Computed values

With DFT (r2SCAN), we obtain for an In atom (bonded to 5 O; to 6 O without the defect; 2.38 Å from the defect) at an O vacancy (charge +2; the missing O was bonded to 4 In; nearest metals In at 2.4 Å, In at 2.6 Å, In at 2.6 Å, In at 2.7 Å and Ga at 3.8 Å) in a-In–Ga–Zn–O with cation ratio In:Ga:Zn = 3:2:1 (remark: such values missed their lab check, which had only other elements; a learned potential made the glass) a quadrupole coupling C_Q of ¹¹⁵In of 251 MHz and a field-gradient asymmetry η of 0.28.
With ωB97M-V//ωB97X-D3(BJ), we obtain for the gas-phase dissociative ionization e⁻ + SeMe(vinyl) → SeMe + C2H3⁺ + 2 e⁻ (remark: not checked against measurements) a thermochemical threshold energy at 0 K of 11.53 eV.
Calculations on the reaction HfCp(NMe2)3 → C11H22HfN3* + H* (by C-H scission; HfCp(NMe2)3 = (cyclopentadienyl)tris(dimethylamido)hafnium) at a full inhibitor layer of CF3COOH (bound by CF3COOH → C2O2F3* + ½ H2; 6.1 per nm²), less one molecule per cell, on clean (111) facet of Cu (cell footprint 1.48 nm²) with optB88-vdW//r2SCAN+rVV10 (remark: not checked against measurements; an unconfirmed saddle; the inhibitors move aside, over an unknown barrier) yield a transition-state energy (relative to the separated reactants) of -0.34 eV and a shift of the transition-state energy by the inhibitor (inhibited less uninhibited surface, each at its best site) of 0.19 eV.
Calculations on the gas-phase dissociation BFCl → BCl + F with CCSD(T)//ωB97X-D3(BJ) (remark: not checked against measurements) yield a bond dissociation energy at 0 K of 5.25 eV.
With transition-state theory on r2SCAN+rVV10, we obtain for tricarbonyl(trimethylenemethane)ruthenium adsorbed on a full inhibitor layer of acetic acid (bound by AcOH → C2H3O2* + ½ H2; 5.6 per nm²) on bare TiN(100) (1.78 nm² cell, gas at 10 Pa) (remark: not checked against measurements; with estimated vibrations) a log10 of the equilibrium fractional coverage by the intact molecule, ignoring reactions (250 °C) of -9.8.
With r2SCAN with HSE06 band edges, we obtain for Mo_Al in cubic aluminium phosphide (remark: less sure for a partly filled d or f shell) a transition level above valence band (+1/0) of 1.62 eV and a transition level below conduction band (+1/0) of 0.66 eV.
With ωB97M-V//ωB97X-D3(BJ), we obtain for the gas-phase dissociative electron attachment e⁻ + MoCpCl → MoCl⁻ + Cp (remark: not checked against measurements; a ground state's spin is unsure) a thermochemical threshold energy at 0 K of 2.71 eV.
With harmonic transition-state theory on RPBE//rev-vdW-DF2, we obtain for detachment of acac from SiH2 in SiH2OC(CH3)(CHC(CH3)(O))* on Ir(111), with both fragments remaining adsorbed (acac: acetylacetonate) (remark: only an estimate, as no saddle converged; further bonds break past the saddle) a log10 of the backward rate constant in s⁻¹ (300 °C, per site at unit coverages) of 12.7.
Calculations on the reaction AlH2* + F* + H2(g) → AlH3* + HF(g) at the added Al atom (originally bonded to 5 F) on α-AlF3(01-12) carrying one AlF3 adspecies (simulation cell with a 1.92 nm² cross-section parallel to the surface) with r2SCAN+rVV10 (remark: not checked against measurements; a state may be metastable) yield a reaction energy of the ligand's uptake of 2.37 eV.
With r2SCAN on r2SCAN+rVV10 geometries, we obtain for a C atom (bonded to 3 H and C) of intact adsorbed EtSH on uncovered (111) face of CoSi2 with a terminal silicon–cobalt–silicon trilayer (θ = 0.91 nm⁻²) a Bader charge of C (ground state) of -0.05 e.
Calculations on the surface step Al(C2H5)2* + CuCl* → Al(C2H5)2Cl* + Cu* on the aluminum-terminated (001) face of θ-CuAl2 with harmonic transition-state theory on rev-vdW-DF2 (remark: this method missed its lab check on barriers) yield a log10 of the forward rate constant in s⁻¹ (200 °C, per site at unit coverages) of 7.8, a log10 of the forward rate constant in s⁻¹ (300 °C, per site at unit coverages) of 8.6 and a log10 of the forward rate constant in s⁻¹ (400 °C, per site at unit coverages) of 9.2.
Calculations on C on O's site next to F on O's site in monoclinic ZrO2 (P21/c) (charge -1, on the O site with 4 Zr at 2.15 to 2.27 Å and the O site with 3 Zr at 2.05 to 2.16 Å) with DFT (r2SCAN) (remark: such values missed their lab check) yield an initial-state O 1s binding-energy shift from the perfect crystal (one atom 4.0 Å from the defect's centre) of -0.06 eV, an initial-state O 1s binding-energy shift from the perfect crystal (one atom 4.6 Å from the defect's centre) of -0.26 eV and an initial-state O 1s binding-energy shift from the perfect crystal (one atom 4.9 Å from the defect's centre) of -0.41 eV.